Calculated properties

We ran MACE-MPA-0 (machine-learned potential) on CoCu3(11-20) (R-3m, rhombohedral) (6.2 Å slab) and found that its surface energy is 1.7 J/m2.
We ran SevenNet-l3i5 (machine-learned potential) on the (11-20) surface of pilsenite (Bi4Te3) (8.9 Å slab) and found that its surface energy is 0.3 J/m2.
We ran GGA-PBEsol on tetragonal ZrO2(100) (10.8 Å slab) and found that its surface energy is 1.2 J/m2. As measured, ZrO2 (tetragonal, P42/nmc) has a mean surface energy of 0.9 J/m² (powder, nanostructure, surface enthalpy, nanocrystalline, area from XRD crystallite size, oxide melt solution calorimetry).
We ran r²SCAN+SOC on the (010) surface of Ta2Mo2AsP3 (Cm) (6.6 Å film) (remark: doubtful: it includes the strain energy of another functional's geometry) and found that its surface energy is 2.5 J/m2.
When SbBN2(11-20) (R3m, rhombohedral) (4.3 Å slab) is calculated with GGA-PBEsol (remark: doubtful: the cells may differ in a second way, such as a distortion that only some of them made, so their differences needn't come from the stated change), the surface energy is -0.3 J/m2.
When the (110) surface of AuIn (P4/mmm) (10.7 Å film) is calculated with PET-OMAD-S (machine-learned potential), the surface energy is 0.5 J/m2.
We ran LDA on ordered Rb0.5K0.5Cl(110) (P4/mmm, tetragonal) (12.5 Å slab) and found that its surface energy is 0.2 J/m2.
When the (11-20) surface of CuPt-ordered In2PAs (R3m) (6.3 Å film) is calculated with GGA-PBEsol, the surface energy is 0.7 J/m2.